Simulation summary

reaction 5 AlH3(N(CH3)3)(g) + Ni(CH2CHCH2)2(g) → NiAl3(s) + 2 AlH2(CH2CHCH2)(g) + 5 N(CH3)3(g) + 11/2 H2(g)
functional: rev-vdW-DF2
remark: this method missed its lab check, putting depositions too far uphill
electronic reaction energy: -0.69 eV
reaction free energy with each gas at 1 bar (200 °C): -5.01 eV
reaction free energy with each gas at 1 bar (300 °C): -5.84 eV
reaction free energy with each gas at 1 bar (400 °C): -6.67 eV

F-for-O substitution in amorphous In-Zn oxide with 1 In to every 5 Zn, at an O site with original bond lengths of 2.02, 2.04 and 2.05 Å (Zn–O) and 2.30 Å (In–O)
functional: r2SCAN
remark: a learned potential made the glass; not checked against measurements; one site in one model
Fermi level, counted upwards from the conduction band minimum, at which the ion takes two electrons and parts into a neutral O vacancy and a distant ion (charge +1): 0.92 eV

Si (Fd-3m, no. 227), decohesion at a (111) layer of interstitial nickel atoms, Ni areal density 1.95 nm⁻², i.e. 1 per 4 in-plane primitive cells, uncharged cell, interlayer spacing 2.36 Å at the cut
functional: PBEsol on rescaled r²SCAN geometries
remark: not checked against measurements
change in the rigid work of separation per Ni atom (from the pure crystal's): 0.59 eV
peak traction (in rigid separation, estimated at r2SCAN's peak opening): 20.1 GPa
relative change in the peak traction (from the pure crystal's, estimated at r2SCAN's peak opening): -6.0 %

trigonal YOF, Au at the Y position (AuY), μi = μi(pure element) for every species
functional: r²SCAN with HSE06 band edges
remark: not checked against measurements
formation energy with Fermi level in mid gap: 10.87 eV
most stable charge with Fermi level in mid gap: -2 e

pristine AlN (10-10) facet, surface Al atom (bonded to 3 N, and to O of the adsorbate; level with the adsorbate-free surface's top heavy atom) beside reacted AlMe2(OiPr) (split into C4H10AlO (on Al and N) and CH3 (on Al)), at a coverage of 0.59/nm²
functional: r²SCAN ΔSCF on r²SCAN+rVV10 geometries
remark: its lab check passed, but had no case like this; other products may be lower
core-level Al 2p3/2 binding-energy shift (relative to the substrate's own line): 0.43 eV
initial-state part of the Al 2p3/2 shift (relative to the substrate's own line): 0.24 eV
final-state (screening) part of the Al 2p3/2 shift (relative to the substrate's own line): 0.19 eV

amorphous In-Ga oxide (In:Ga = 1:1), O atom (neighbours Ga at 1.84 Å (which has 4 O), Ga at 1.84 Å (4 O), In at 2.16 Å (6 O); 3.86 Å from the defect) at an O vacancy (charge 0; the missing O was bonded to 1 In and 2 Ga; nearest metals Ga at 1.4 Å, In at 1.9 Å, Ga at 2.2 Å, In at 3.6 Å and Ga at 3.7 Å)
functional: LAK ΔSCF on r²SCAN geometries
remark: not checked against measurements; a learned potential made the glass
core-level O 1s binding-energy shift (relative to its element's mean in the defect-free film): 0.44 eV

adsorbate-free Ru(0001), band of the rock of CH3 bonded to N (the lower in wavenumber of 2 such; one mode per cell) at the reacting site after the step NMe2* → MeN=CH2* + H* (earlier: NMe2 is adsorbed alone), cell area 1.0 nm²
functional: PBEsol
remark: such values missed their lab check in r2SCAN+rVV10; the product may have lower forms
harmonic wavenumber: 1039 cm-1

luzonite-type Ga₀.₇₅Al₀.₂₅As, W at the Ga position (WGa), atomically ordered alloy
functional: DD-RSH-CAM
zero phonon line (hole capture at charge 0): 1.06 eV
relaxation energy (hole capture at charge 0): 0.09 eV
emission peak if radiative (hole capture at charge 0): 0.97 eV
emission width at 300 K (hole capture at charge 0): 0.16 eV

a free-standing (101) film of 6 cation layers cut from anatase (I41/amd) TiO2, 2×1 cell, bare, doped with 1 Hf for Ti per 39 Å² cell, dopants in the middle layers
functional: r²SCAN+rVV10
remark: not checked against measurements
solution energy (taking up monoclinic HfO2 and giving off rutile TiO2): 0.538 eV per Hf
magnitude of the change on doping in the vacuum-level step: 0.08 eV

monoclinic ZrO2 (P21/c), F on O's site next to Sc on Zr's site, charge 0, on the O site with 3 Zr at 2.05 to 2.16 Å, atom: O with 3 Zr at 2.13 to 2.25 Å and 1 Sc at 2.18 Å, 2.2 Å from the defect
functional: HSE06 ΔSCF on r²SCAN geometries
remark: such values missed their lab check
core-level O 1s binding-energy shift (relative to the same site in the perfect crystal): -0.26 eV
core-level O 1s binding-energy shift (relative to the mean over O's sites in the perfect crystal): -0.01 eV

Si-doped wurtzite Al₀.₇₅Sc₀.₂₅N with Si on 6.25% of cation sites and charge-compensating vacancies on 2.08% of cation sites, (0001)-oriented film at 0% biaxial strain, single Al₃₂Sc₁₂Si₃N₄₈ special quasirandom structure, lowest unconstrained polarization-switching path found for 48 formula units
functional: HSE06 on r²SCAN+rVV10 geometries
remark: not checked against measurements
switching barrier: 68.7 meV per formula unit

anatase TiO₂, Co at the Ti position (CoTi), charge +2, spin 3/2, about C1 symmetry, nucleus: O with 1 Co at 1.78 Å and 2 Ti at 2.20 to 2.38 Å, 1.78 Å from the atom with the most spin
functional: HSE06
remark: a lower, rearranged state exists
net p spin on the atom (in its PAW sphere): 0.729 electrons